Simulation summary

With r2SCAN meta-GGA, we obtain for VMoSi4 (P2) an energy of the cheapest swap of two unlike atoms of -0.08 eV.

With r2SCAN+rVV10, we obtain for Al2Zn3S6 (No. 146) a formation energy of -1.09 eV per atom.

Calculations on SnZr2 (No. 139) with r2SCAN meta-GGA yield a density of 7.29 g/cm³, an energy above competing phases of 34 meV/atom, a cohesive energy of 5.41 eV/atom and a states at Fermi level of 0.66 per eV per atom.

With HSE06 hybrid DFT, we obtain for LTT NiLa2O4 a theoretical band gap of 3.59 eV. Measurements on NiLa2O4 (phase not stated) find a band gap of 4.0 eV.

Calculations on Cs5P2I2(001) surface (No. 64) with r2SCAN+rVV10 yield a surface energy of 0.23 J/m².

Calculations on the (101) surface of RbCu4Se3 (P4/mmm) with r2SCAN meta-GGA yield a work function of 3.82 eV.

With r2SCAN+rVV10, we obtain for AgCuCa2 (No. 38) a formation energy of -0.16 eV per atom.

With r2SCAN meta-GGA, we obtain for NbNaO3 (No. 26) a formation energy of -2.74 eV per atom. Experiment gives NbNaO3 (Pbcm) a formation enthalpy of -1315.9 kJ/mol, or -2.7277 eV/atom (298 K).